- CaFeSi$_{2}$O$_{6}$ [C2/c, #15]: LAK magnetic moment 0.4 μB/atom
- Ti$_{5}$Ge$_{3}$ [P6$_{3}$/mcm, #193]: revPBE magnetic moment 0.0 μB/atom
- 1T-vanadium diselenide [P$\bar{3}$m1, #164]: r²SCANh (remark: in its own antiferromagnetic order) magnetic moment 0.0 μB/atom
- lacunar spinel AlV$_{4}$S$_{8}$ [F$\bar{4}$3m, #216]: DFT (PBEsol) magnetic moment 0.0 μB/atom
- Heusler Ni$_{2}$HfAl: optB86b-vdW magnetic moment 0.0 μB/atom
- LaNi$_{12}$B$_{6}$ [Cmc2$_{1}$, #36]: vdW-DF3-opt2 magnetic moment 0.0 μB/atom
- columbite-type nickel niobate: MS2 (remark: in its own antiferromagnetic order) magnetic moment 0.0 μB/atom
- C15 YFe$_{2}$: LAK magnetic moment 1.2 μB/atom [measured: saturation moment per atom 0.97 μB]
- C15 Laves phase CeIr$_{2}$: PBE+D3 magnetic moment 0.0 μB/atom
- cubic Laves phase TmPt$_{2}$: DFT-LDA (remark: 4f moments left out) magnetic moment 0.0 μB/atom
- Ba$_{2}$GdInTe$_{5}$ [Cmc2$_{1}$, #36]: r2SCAN meta-GGA (remark: in its own antiferromagnetic order) magnetic moment 0.0 μB/atom
- hcp terbium [P6$_{3}$/mmc, #194]: DFT (PBEsol) (remark: 4f moments left out) magnetic moment 0.0 μB/atom [measured: saturation moment per atom 9.34 μB (magnetization)]
- cubic MnV$_{2}$O$_{4}$: HSEsol magnetic moment 0.4 μB/atom [measured: saturation moment per atom 0.3 μB (spinel, 4.2 K)]
- GdRh$_{2}$Si$_{2}$ [I4/mmm, #139]: revPBE+D3 (remark: in its own antiferromagnetic order) magnetic moment 0.0 μB/atom
- CsGdHgSe$_{3}$ [Cmcm, #63]: r2SCAN meta-GGA magnetic moment 1.2 μB/atom
- diiron arsenide [P4/nmm, #129]: revTPSS (remark: in its own antiferromagnetic order) magnetic moment 0.0 μB/atom
- fcc strontium: PBE0 magnetic moment 0.0 μB/atom
- marokite (CaMn$_{2}$O$_{4}$): DFT (PBE) (remark: in its own antiferromagnetic order) magnetic moment 0.0 μB/atom
- copper cobalt tin sulfide [I$\bar{4}$2m, #121]: DFT (PBEsol) (remark: in its own antiferromagnetic order) magnetic moment 0.0 μB/atom
- Cu$_{3}$CdTi$_{4}$O$_{12}$ [Im$\bar{3}$, #204]: r²SCAN+rVV10 (remark: in its own antiferromagnetic order) magnetic moment 0.0 μB/atom
- pyrite-type manganese ditelluride [Pa$\bar{3}$, #205]: vdW-DF3-opt2 (remark: in its own antiferromagnetic order) magnetic moment 0.0 μB/atom
- orthorhombic YFeO3 [Pnma]: revPBE+D3 (remark: in its own antiferromagnetic order) magnetic moment 0.0 μB/atom
- skutterudite LaOs$_{4}$Sb$_{12}$: BEEF-vdW magnetic moment 0.0 μB/atom
- Cr3Si-type V$_{3}$Ge: r²SCAN+D3 magnetic moment 0.1 μB/atom
- Eu$_{2}$ZnGe$_{2}$OS$_{6}$ [P$\bar{4}$2$_{1}$m, #113]: optB88-vdW (remark: in its own antiferromagnetic order) magnetic moment 0.0 μB/atom
- tetragonal potassium superoxide [I4/mmm, #139]: r2SCAN meta-GGA magnetic moment 0.3 μB/atom
- spinel tricobalt tetroxide: r²SCAN+U (remark: in its own antiferromagnetic order) magnetic moment 0.0 μB/atom
- Heusler-type trimanganese silicide: BEEF-vdW magnetic moment 0.2 μB/atom
- rutile-type iron(II) fluoride: r²SCAN+D3 (remark: D3 may have made this false; in its own antiferromagnetic order) magnetic moment 0.0 μB/atom [measured: FeF2 (amorphous): saturation moment per atom 1.3 μB (film, approximate; saturated at high field, below 21 K, magnetization)]
- chalcanthite (CuSO$_{4}$·5H$_{2}$O): LAK magnetic moment 0.0 μB/atom
- cerium(III) phosphate [P2$_{1}$/c, #14]: revPBE+D3 magnetic moment 0.2 μB/atom
- C15 ZrZn$_{2}$ [Fd$\bar{3}$m, #227]: r2SCAN meta-GGA magnetic moment 0.4 μB/atom [measured: saturation moment per atom 0.0567 μB]